Computed values

Q: What does ωB97M-V/SMD//B3LYP-D4 with no outer waters give for [Ta(O2)3(H2O)2]⁻ dissolved in water (distorted dodecahedral, singlet, ligand bound by 6 O; ligand, in any protonation state: peroxide)?
A: The ε_HOMO is -8.852 eV, the orbital energy of the possibly diffuse LUMO is 0.730 eV, the gas-to-solution transfer energy (continuum solvent model) is -439.9 kJ mol⁻¹ and the dipole moment about the center of mass is 16.03 D.

Q: What does hybrid DFT (HSE06) give for Pd_Hf in monoclinic hafnium oxide (P21/c, #14) (most stable configuration of each charge state) (remark: the supercell may bias an open shell's anisotropy; not checked against measurements)?
A: The defect level E(0/-1) − E_v, hydrostatic strain with ΔV/V₀ = -1.5% is 2.410 eV, the defect level E(0/-1) − E_v, hydrostatic strain with ΔV/V₀ = +1.5% is 2.229 eV, the Fermi level above E_V at which the stable charge state changes between 0 and -1, with -2% biaxial strain in the (001) plane is 2.637 eV, the Fermi level above E_V at which the stable charge state changes between 0 and -1, with +2% biaxial strain in the (001) plane is 2.034 eV, the thermodynamic transition level ε(0/-1) relative to the valence band maximum, uniaxial stress along [100] giving -1% strain is 2.379 eV and the thermodynamic transition level ε(0/-1) relative to the valence band maximum, uniaxial stress along [100] giving +1% strain is 2.245 eV.

Task: estimate the RPBE//r2SCAN+rVV10 result for the reaction Si-H* + SiMe3(OMe) → Si-SiMe3* + MeOH (ligand exchange on a hydrogen-ended surface) on Si(100)-(2×1)-H with singly H-terminated dimer atoms (1.18 nm² slab cell) (remark: not checked against measurements).
Answer: adsorption energy before reaction (negative if bound) 0.30 eV, E_rxn (separated products vs. separated reactants) 0.95 eV, reaction energy ΔE, separated reactants → adsorbed products (before desorption) 1.22 eV and energy required to desorb the gaseous product -0.27 eV

Task: estimate the a collision-limit estimate on PBE0-D3(BJ) with Lindemann falloff result for the gas-phase reaction Al(CH3CH(CH2)CH3)Br2 → AlBr2 + CH3CH(CH2)CH3 (remark: not checked against measurements).
Answer: upper-limit log10 k (k in s⁻¹) at 300 °C with 100 Pa of N2 as bath gas -8.8

Task: estimate the optB88-vdW//rev-vdW-DF2 result for AlHF2(ads) → AlF2(ads) + H(ads) on IrAl(110) with mixed Al/Ir termination (remark: the same calculation in rev-vdW-DF2 missed its lab check).
Answer: E_TS − E(gas-phase reactant) -2.76 eV

Task: estimate the HSE06 on r2SCAN geometries result for an O atom (bonded to 1 In, 1 Ga and 1 Zn; 3.52 Å from the defect) at an O vacancy holding one H (charge +1; as H on metal; the missing O was bonded to 2 In and 1 Ga; nearest metals Ga at 1.7 Å, In at 2.1 Å, In at 3.3 Å, In at 3.5 Å and Ga at 3.6 Å) in amorphous In-Ga-Zn-O (In:Ga:Zn = 2:3:1) (remark: such values missed their lab check; a learned potential made the glass).
Answer: nuclear quadrupole coupling constant C_Q of ¹⁷O 5.27 MHz

Task: estimate the LAK on r2SCAN geometries result for an O atom (bonded to 2 Ga and 2 Zn; to 2 Ga and 1 Zn without the defect; 3.73 Å from the defect) at interstitial H (charge +1; as a hydroxyl; nearest metals Zn at 2.5 Å, Zn at 2.5 Å, Zn at 2.5 Å, Zn at 2.9 Å and Ga at 2.9 Å) in amorphous Ga-Zn mixed oxide with a molar Ga-to-Zn ratio of 1:2 (remark: such values missed their lab check; a learned potential made the glass; the sign means little, as η is near 1).
Answer: nuclear quadrupole coupling constant C_Q of ¹⁷O -1.63 MHz

Task: estimate the r2SCAN+rVV10 result for a free-standing (001) film of 4 cation layers cut from brookite (Pbca) TiO2 (indexed on a 9.2 × 5.4 × 5.1 Å cell, bare) (remark: not checked against measurements; the k-mesh can miss a band edge).
Answer: E_vac − E_VBM averaged over both surfaces 7.26 eV, electron affinity E_vac − E_C (avg. of both sides) 4.63 eV and calculated band-gap energy (counting any surface states) 2.6 eV

Task: estimate the r2SCAN + Boltzmann transport with a constant mean free path result for tetragonal BaNi2P4 (r2SCAN-relaxed structure) (remark: this method missed its lab check).
Answer: apparent carrier conc. n_Hall at 295 K (from magnitude of avg. R_H) 1.34 ×10²² cm⁻³ and μ_H/λ at 295 K (mean free path λ in nm) 2.46 cm²/Vs

Q: What does ωB97M-V//ωB97X-D3(BJ) give for gaseous Cu(OMe)2⁺ (triplet, cation of: dimethoxocopper) (remark: the singlet is spin-contaminated, so the true gap is probably about twice this; a ground state's spin is unsure)?
A: The electronic energy of the singlet state with respect to the triplet state is 0.03 eV.

Task: estimate the RPBE on rescaled rev-vdW-DF2 geometries result for O substituting for one Si atom in the top layer of the Ni/Si-terminated NiSi(111) surface (axis convention b < a < c, O relaxes away from the substitutional site) (remark: the same calculation in rev-vdW-DF2 missed its lab check on pure metals; reference state: a whole plane shifted sideways, so it may depend on the slab's size).
Answer: segregation energy E_seg with respect to the same type of site at a depth of 4.9 Å (negative if this site is favoured) -2.66 eV

Task: estimate the DFT (r2SCAN) result for a Ga atom (bonded to 4 O; 3.20 Å from the defect) at an O vacancy holding one H (charge +1; as H on metal; the missing O was bonded to 1 In, 2 Ga and 1 Zn; nearest metals Ga at 1.8 Å, Zn at 1.9 Å, In at 2.6 Å, Ga at 2.9 Å and Ga at 3.3 Å) in amorphous In-Ga-Zn oxide (In:Ga:Zn = 1:3:6) (remark: such values missed their lab check; a learned potential made the glass; includes a lasting rearrangement of the glass).
Answer: C_Q (e²qQ/h) of ⁷¹Ga -20.4 MHz and asymmetry η_Q of the quadrupole coupling tensor 0.58